[rev-vdW-DF2] Sc(C5H5)3 crystal, molecular crystal, space group P212121, 4 formula units per primitive cell, hypothetical packing copied from the Yb analogue (remark: this method missed its lab check on differences between like compounds): change in zero-point vibrational energy (ZPVE) upon sublimation = -3.7 kJ mol⁻¹